Calculations on Hf(N(CH₃)₂)4(NH₂) adsorbed on the hafnium/nitrogen-terminated (100) face of HfN with rev-vdW-DF2 yield a d(Hf_ads–N_surf), shortest of 2.29 angstrom, a minimum Hf-Hf bond length between adsorbate and surface of 3.23 angstrom, a d(N_ads–Hf_surf), shortest of 2.29 angstrom, a longest intra-adsorbate Hf-N bond length of 2.44 angstrom and a longest intra-adsorbate C-N bond length of 1.48 angstrom.